We ran GGA-PBE on a 2D slab of NiS and found that its lattice constant a is 3.787 Å, its mean distance to the nearest neighbour is 2.215 Å, its height between the outermost atoms is 2.300 Å and its mean distance from Ni to its 4 nearest neighbours is 2.215 Å. We ran GGA-PBE on Al substituting for Ge (site 3 of 3) in Ge3Si5 (P3m1) (1 in 12) and found that its lattice constant a is 3.923 Å, its lattice constant c is 13.04 Å, its mean distance from the doped site to its 4 nearest neighbours is 2.436 Å and its change in volume per atom is 0.314 %.